Computed values

Within r2SCAN+rVV10, C6H24B2CrN2 (space group C2/c) is found to have a gap slope with pressure of 59.9 meV/GPa, a calculated gap slope with log volume of -0.65 eV, a calculated least direct gap slope with log volume of -0.64 eV, a log moment slope with log volume of 0.04 and a hydrostatic bulk modulus of 10.8 GPa.

Within r2SCAN meta-GGA, (NH4)2NaGaF6 (space group Fm-3m) is found to have a gap slope with pressure of 111 meV/GPa, a calculated gap slope with log volume of -4.95 eV, a calculated least direct gap slope with log volume of -4.95 eV and a hydrostatic bulk modulus of 44.6 GPa.

Within r2SCAN+U, In3 O6 V1 (space group R-3) is found to have a gap slope with pressure of 11.2 meV/GPa, a calculated gap slope with log volume of -1.97 eV, a calculated least direct gap slope with log volume of -2.27 eV, a log moment slope with log volume of 0.12 and a hydrostatic bulk modulus of 176 GPa.

Within r2SCAN meta-GGA, Mo1 Na1 O5 Sb1 (space group P2_1/c) is found to have a gap slope with pressure of -37.0 meV/GPa, a calculated gap slope with log volume of 1.51 eV, a calculated least direct gap slope with log volume of 1.81 eV and a hydrostatic bulk modulus of 40.7 GPa.

Ag1 Ba1 Se3 Y1 (space group Cmcm) was studied in r2SCAN+rVV10, where its gap slope with pressure equals -31.2 meV/GPa, its calculated gap slope with log volume equals 1.57 eV, its calculated least direct gap slope with log volume equals 0.48 eV and its hydrostatic bulk modulus equals 50.4 GPa.

Br4 Cs1 Nb1 S1 (space group C2) was studied in r2SCAN+rVV10, where its gap slope with pressure equals -133 meV/GPa, its calculated gap slope with log volume equals 1.77 eV, its calculated least direct gap slope with log volume equals 0.77 eV and its hydrostatic bulk modulus equals 13.3 GPa.

Cs1 O8 S2 V1 (space group P-3) was studied in r2SCAN+U, where its gap slope with pressure equals 30.7 meV/GPa, its calculated gap slope with log volume equals -0.88 eV, its calculated least direct gap slope with log volume equals -0.32 eV, its log moment slope with log volume equals 0.01 and its hydrostatic bulk modulus equals 28.7 GPa.

Within r2SCAN+rVV10, Mn1 S6 Te2 (space group C2/m) is found to have a gap slope with pressure of -52.2 meV/GPa, a calculated gap slope with log volume of 1.24 eV, a calculated least direct gap slope with log volume of 0.91 eV, a log moment slope with log volume of 0.22 and a hydrostatic bulk modulus of 23.7 GPa.